First-principles data

Calculations on a (111) slab of palladium (Pd) (15.7 Å film) with PET-OMat-S (machine-learned potential) yield a surface energy of 1.27 J/m². In the lab, Pd (fcc, Fm-3m) shows a mean surface energy of 2.1 J/m².
Calculations on a (010) slab of indium(II) telluride (InTe) (C2/m) (6.7 Å film) with SevenNet-0 (machine-learned potential) yield a surface energy of 0.22 J/m².